DFT results

Task: estimate the r²SCAN result for O at a vacancy of Cu near Cu on Al's site in Cu-Al compound Cu2Al3 (P-3m1, No. 164) (replacing a single Al atom at Wyckoff position 2d) (remark: not checked against measurements).
Answer: formation energy relative to that of interstitial O next to a vacancy of Al, vacancy on the 2d Al site -1.29 eV